Calculated properties

| Crystal | Symmetry | System | Method | DOS near EF (about ±0.2 eV) [states/eV per atom] |
|---|---|---|---|---|
| HfTe | P4/nmm | sheet, 2 layers | rVV10 | 0.776 |